DFT results

Formula, System, Method, Remark, Result
an isolated pair of neutral Li and Te atoms, "lowest electronic state found, spin-unrestricted", scalar-relativistic r2SCAN, -, ⟨S²⟩ value at R = 0.1 Å 0.75; ⟨S²⟩ value at R = 0.125 Å 0.75; ⟨S²⟩ value at R = 0.15 Å 0.75; ⟨S²⟩ value at R = 0.2 Å 0.75; ⟨S²⟩ value at R = 0.25 Å 0.75; ⟨S²⟩ value at R = 0.3 Å 0.75
"amorphous SiO2 with 4.1 OH per nm², carrying the product of O-H* + Ru(dmpd)2 → O-Ru(dmpd)* + Hdmpd", "reaction Ru(dmpd)* + H2 → RuH* + Hdmpd, 1.45 nm² cell", HSE06-D3(BJ)//r2SCAN+rVV10, not checked against measurements; a spin crossing wasn't calculated; one patch of a glass that a learned potential made; the precursor's own reaction is doubtful; the slab has a lower form, activation barrier from the adsorbed state 0.39 eV; saddle-point energy relative to the isolated reactants -0.18 eV
the reaction SiH2I* → SiH2* + I* on Si-terminated tetragonal MoSi2(112), -, r2SCAN+rVV10//rev-vdW-DF2, not checked against measurements, reaction energy for separately adsorbed reactants and products -0.57 eV
reaction Ti(CH3CH(CH3)O)4(NH)* + H* → Ti(CH3CH(CH3)O)3(NH)* + CH3CH(CH3)OH* on N/Ti-terminated TiN(100), -, RPBE//rev-vdW-DF2, "the saddle is only one stage's, and another may be higher; DFT didn't follow the whole path", activation barrier from reactants adsorbed at infinite separation 0.39 eV